Computed values

PBEsol ΔSCF on r2SCAN+rVV10 geometries predicts that a surface Si atom (bonded to 3 N, and to O of the adsorbate; 0.3 Å below the adsorbate-free surface's top heavy atom) beside reacted acetic acid (split into C2H3O (on N and Si) and OH (on Si)) on clean (0001) surface of β-Si3N4 (coverage 0.67 per nm²) (remark: its lab check passed, but had no case like this; the surface is metastable, as it has a lower form; other products may be lower) has a core-level Si 2p3/2 binding energy (from the vacuum level of the adsorbate-free surface, calibrated to one measured line) of 106.97 eV and a core-level Si 2p3/2 binding-energy shift (relative to the substrate's own line) of 0.25 eV.

rev-vdW-DF2//r2SCAN+rVV10 gives the reaction O-H* + RuO4 → O-RuO3(OH)* on methylated amorphous SiO2 (a model of SiOCH), with 2.8 Si-CH3 and 1.4 OH per nm² (1.45 nm² cell) (remark: r2SCAN+rVV10 missed its lab check on barriers; a lower, reacted state exists; one patch of a glass that a learned potential made; the slab may have a lower form) an activation barrier (from the adsorbed state) of 1.31 eV.

harmonic transition-state theory on r2SCAN+rVV10//rev-vdW-DF2 gives the elementary step *WCl5 + *AlH3Cl → *WHCl5 + *AlH2Cl on the W(110) surface (remark: the same calculation in rev-vdW-DF2 missed its lab check on barriers; a pose with a barely broken bond is lower; the barrier may be far too high, as the path may not begin at the reactant's lowest pose; only an estimate, as no saddle converged) a log10 of the backward rate constant in s⁻¹ (300 °C, per site at unit coverages) of 4.4.

r2SCAN+rVV10 predicts that TiF4 on H-terminated Si0.5Ge0.5(100)-(2×1), with one H per dimer atom (coverage 0.82 per nm², intact) (remark: one random arrangement of the alloy) has a deformation energy of the surface of 0.02 eV, a deformation energy of the adsorbate of 0.04 eV, an interaction energy of the deformed adsorbate and surface of -0.44 eV, a nonlocal dispersion term of the adsorption energy of -0.22 eV, a zero-point energy change on adsorption of 0.01 eV and a highest harmonic wavenumber of the adsorbate of 782 cm-1.

r2SCAN gives Al diffusion via vacancies in TiN (Fm-3m, cubic) (on Ti's site, paired with a vacancy of Ti) a Bader charge of Al (in the lowest state) of 2.54 e, a magnetic moment of Al (in the lowest state) of 0.0 μB, a relaxation volume (in the lowest state) of -4.9 Å³ and a shortest Al-N distance (in the lowest state) of 1.97 Å.

HSE06 predicts that Zr3Cu2Zn (Fd-3m, cubic) (r2SCAN structure) has a ballistic conductance per area (across the (001) plane) of 0.413 ×10¹⁵ S/m², a ballistic conductance per area (across the (110) plane) of 0.412 ×10¹⁵ S/m² and a ballistic conductance per area (across the (111) plane) of 0.414 ×10¹⁵ S/m².

HSE06-D3(BJ)//r2SCAN+rVV10 gives the reaction Hf(CH3)* + F* + CH4(g) → Hf(CH3)2* + HF(g) at a top Hf atom (originally bonded to 6 F) on a-HfF4 (1.39 nm² cell) (remark: not checked against measurements; one site of one small amorphous model) a reaction energy of the ligand's uptake of 2.25 eV.

PBEsol ΔSCF on HSE06 geometries gives an N atom (bonded to 2 Si at 1.73 to 1.75 Å and 1 Ga at 1.94 Å; 3.1 Å from the defect's centre; 1.2 Å into the amorphous Si3N4 from the interface at the Ga face (0001) of GaN) at an N vacancy (charge -1; 1.4 Å into the GaN from the interface at the Ga face (0001) of GaN) in a stack of Si3N4/GaN stack with interfaces on the polar GaN faces (remark: atoms' shifts narrowly missed their lab check; one small model of the interface) a core-level N 1s binding-energy shift (relative to the same atom without the defect) of -0.62 eV, an initial-state part of the N 1s shift (relative to the same atom without the defect) of -0.40 eV and a final-state (screening) part of the N 1s shift (relative to the same atom without the defect) of -0.22 eV.

r2SCAN gives the bcc Mo Σ11 (332)[1-10] symmetric tilt grain boundary containing Ta (one solute atom per 0.93 nm²) (remark: not checked against measurements) a free-surface segregation energy from a substitutional site in bulk Mo (negative if bound) (solute left where the cleavage finds it) of 0.18 eV.

r2SCAN gives an O atom (bonded to 3 In and 1 Zn; 2.67 Å from the defect) at an O vacancy holding one H (charge -1; as H on metal; the missing O was bonded to 2 In, 1 Ga and 1 Zn; nearest metals Ga at 2.0 Å, In at 2.2 Å, In at 2.2 Å, Zn at 2.3 Å and In at 3.4 Å) in amorphous In-Ga-Zn oxide (In:Ga:Zn = 5:1:3) (remark: not checked against measurements; a learned potential made the glass; it may ionize in a larger cell; metals trap two of the electrons, and in HSE06 such forms are almost never as stable as charge +1; without the cell's charged background, about 0.2 eV higher per unit of positive charge; with the core hole its sign may differ) an initial-state O 1s binding-energy shift (relative to its element's mean in the defect-free film) of -0.16 eV and an initial-state O 1s binding-energy shift (relative to the same atom without the defect) of -0.01 eV.

r2SCAN gives an extra Cu atom in amorphous ZrSiO4 (charge +1, Fermi level at mid-gap, mean over cells' lowest sites) (remark: not checked against measurements; a learned potential made the glass) a solution energy (against bulk Cu) of 0.31 eV and a solution energy (against a free Cu atom) of -3.59 eV.

optB88-vdW//rev-vdW-DF2 predicts that (C2H5)C5H5(a) → (C2H5)C5H4(a) + H(a) on rhodium (111) (EtCpH: 1-ethylcyclopentadiene) (remark: not checked against measurements) has a reaction energy (each species adsorbed separately) of -0.53 eV.

LDA gives charge-compensated Al/Sc co-doped polar orthorhombic HfO2 (Pca2_1) with Al on 6.25% and Sc on 6.25% of cation sites and vacancies on 3.12% of O sites (stress-free, one quasi-random Hf28Al2Sc2O62 cell, single domain, axis 1 the long one and 3 along the polarization as counted from fluorite) (remark: not checked against measurements; the polar phase is strongly distorted; uncertain, as one strain is very soft) a piezoelectric constant d31 of 3.8 pm/V, a piezoelectric constant d32 of -3.9 pm/V, a piezoelectric constant d15 of 1.5 pm/V and a piezoelectric constant d24 of 23.9 pm/V.

PBEsol gives the band of the Ge-Si stretch of SiH2 bonded to Ge and Si (mixed with the motion of the slab's own bonds; one mode per cell) at the reacting site after the step Si2H6(g) → Si2H5* + H* (at the two atoms of one dimer (bare Si and bare Ge)) on silicon (001) (clean, 2x1 reconstruction) (2.4 nm² cell) (remark: the product may have lower forms) a harmonic wavenumber of 327 cm-1.

ωB97M-V/SMD//B3LYP-D4 predicts that the cleavage of the Ge–O bond by HCl in water for the GeCl(OH)2-OGeH3 cluster model of GeO2 (3 further explicit waters, etchant at 1 mol/L, its parts already together, associative path) (remark: this method missed its lab check; the change with temperature is unreliable) has a Gibbs energy barrier at 80 °C (largest rise from the reactants or any minimum reached first) of 42.9 kJ/mol and a log10 of the Eyring rate per bond in s⁻¹ (80 °C, 1 mol/L of preassociated etchant) of 6.5.

PBE0-D3(BJ)//ωB97X-D3(BJ) gives the product complex of the gas-phase reaction Al(CH3CH(CH3)O)(CH3)2 + Si(OH)(NH2)3 → Al(OSi(NH2)3)(CH3)2 + CH3CH(CH3)OH (singlet; second reactant: a molecular model of a silanol on nitride; surface modeled: silicon nitride) (remark: not checked against measurements) an enthalpy at 298 K relative to the separated reactants of -151.2 kJ/mol.

scalar-relativistic ωB97M-V predicts that a two-atom system of uncharged Ag and Ba in free space (lowest electronic state found, classical scattering by the repulsive part of the potential, by centre-of-mass energy) (remark: not checked against measurements) has a momentum-transfer cross section (at 100 eV) of 5.43 Å², a momentum-transfer cross section (at 300 eV) of 3.56 Å², a momentum-transfer cross section (at 1000 eV) of 2.05 Å² and a momentum-transfer cross section (at 3000 eV) of 1.11 Å².

rev-vdW-DF2 gives the MnP-type RhSi(011) slab with one Cl-for-Si substitution 2.6 Å from its Si-terminated surface (axes b < a < c) a height of Cl above the clean surface's top atoms of -2.54 Å, a displacement of Cl from the lattice site of 0.10 Å, a distance from Cl to the nearest Rh of 2.42 Å, a distance from Cl to the nearest Si of 2.81 Å, a Bader charge of Cl of -0.40 e and a largest displacement of a host atom of 0.54 Å.

r2SCAN predicts that Co replacing Si in Ti5Si3 (P6_3/mcm, hexagonal) (remark: not checked against measurements) has a solution energy (against bulk Co and bulk Si) of 2.22 eV.

r2SCAN gives an O atom (bonded to 2 In and 1 Ga; 3.83 Å from the defect) at interstitial H (charge +1; as a hydroxyl; nearest metals Ga at 2.4 Å, Zn at 2.6 Å, Ga at 3.2 Å, In at 3.2 Å and Ga at 3.4 Å) in a-InGaZnO4 at a low density of 4.75 g/cm³ (remark: such values missed their lab check; a learned potential made the glass; includes a lasting rearrangement of the glass) a quadrupole coupling C_Q of ¹⁷O of 3.88 MHz and a field-gradient asymmetry η of 0.46.

r2SCAN+rVV10 gives HfCl4 adsorbed on ruthenium (0001) surface with an ordered (2×2) oxygen adlayer in hcp hollows at 1/4 monolayer coverage (1.01 nm² cell) a change in the cell's dipole moment on adsorption (positive if its positive end points outward) of -0.10 e Å, a change in work function on adsorption of 0.16 eV, a zero-point correction to the adsorption energy of 0.01 eV and a harmonic entropy of adsorption (250 °C, 1 bar) of -173 J/(mol K).

CCSD(T)//ωB97X-D3(BJ) gives the gas-phase ion-pair formation e⁻ + Zn(allyl)Me → Zn(allyl)⁺ + CH3⁻ + e⁻ (remark: not checked against measurements) a thermochemical threshold energy at 0 K of 10.03 eV.

r2SCAN+rVV10 predicts that polar orthorhombic (Pca21) Hf0.5Zr0.5O2 with Ga on 12.5% of the cation sites and compensating vacancies on 3.12% of the O sites ((001) film at 0% biaxial strain, one quasi-random Hf14Zr14Ga4O62 cell, single domain, axis 1 the long one and 3 along the polarization as counted from fluorite) (remark: not checked against measurements) has an elastic constant C11 of 319 GPa, an elastic constant C22 of 367 GPa, an elastic constant C33 of 372 GPa, an elastic constant C23 of 128 GPa, an elastic constant C13 of 97 GPa and an elastic constant C12 of 125 GPa.

r2SCAN ΔSCF on r2SCAN+rVV10 geometries predicts that a Cl atom (bonded to 2 Al; one of 2 alike) of gaseous aluminium trichloride dimer (Al2Cl6) (isolated molecule) (remark: its lab check passed, but lacked some of these elements) has a core-level Cl 2p3/2 binding energy (from the vacuum level, calibrated to one measured line) of 207.52 eV, a core-level Cl 2p3/2 binding-energy shift (relative to Cl bonded to H in gaseous HCl) of 0.13 eV, an initial-state part of the Cl 2p3/2 shift (relative to Cl bonded to H in gaseous HCl) of 1.46 eV and a final-state (screening) part of the Cl 2p3/2 shift (relative to Cl bonded to H in gaseous HCl) of -1.33 eV.